Calculated properties

an isolated pair of neutral Li and Ba atoms (lowest electronic state found, the interaction energy over the bare nuclei's repulsion) was studied in scalar-relativistic r²SCAN (remark: not checked against measurements), where its screening function of the repulsive pair potential at 0.35 Å equals 0.140, its screening function of the repulsive pair potential at 0.4 Å equals 0.116, its screening function of the repulsive pair potential at 0.45 Å equals 0.0983, its screening function of the repulsive pair potential at 0.5 Å equals 0.0835, its screening function of the repulsive pair potential at 0.6 Å equals 0.0603 and its screening function of the repulsive pair potential at 0.7 Å equals 0.0438.

an isolated neutral N–Zn atom pair (screened-to-unscreened ratio of the internuclear potential, for the lowest state found) was studied in scalar-relativistic r²SCAN (remark: not checked against measurements), where its screening function of the repulsive pair potential at 0.125 Å equals 0.416, its screening function of the repulsive pair potential at 0.15 Å equals 0.360, its screening function of the repulsive pair potential at 0.2 Å equals 0.272, its screening function of the repulsive pair potential at 0.25 Å equals 0.211, its screening function of the repulsive pair potential at 0.3 Å equals 0.169 and its screening function of the repulsive pair potential at 0.35 Å equals 0.139.

Within scalar-relativistic r²SCAN, an isolated neutral Ti–Y atom pair (screened-to-unscreened ratio of the internuclear potential, for the lowest state found) (remark: not checked against measurements) is found to have a screening function of the repulsive pair potential at 0.25 Å of 0.183, a screening function of the repulsive pair potential at 0.3 Å of 0.145, a screening function of the repulsive pair potential at 0.35 Å of 0.116, a screening function of the repulsive pair potential at 0.4 Å of 0.0913, a screening function of the repulsive pair potential at 0.45 Å of 0.0731 and a screening function of the repulsive pair potential at 0.5 Å of 0.0598.

an isolated pair of neutral S and Re atoms (lowest electronic state found, the interaction energy over the bare nuclei's repulsion) was studied in scalar-relativistic r²SCAN (remark: not checked against measurements; lacks spin-orbit coupling, which matters here), where its screening function of the repulsive pair potential at 1 Å equals 0.00721, its screening function of the repulsive pair potential at 1.1 Å equals 0.00495, its screening function of the repulsive pair potential at 1.2 Å equals 0.00338, its screening function of the repulsive pair potential at 1.3 Å equals 0.00218, its screening function of the repulsive pair potential at 1.4 Å equals 0.00131 and its screening function of the repulsive pair potential at 1.5 Å equals 0.000695.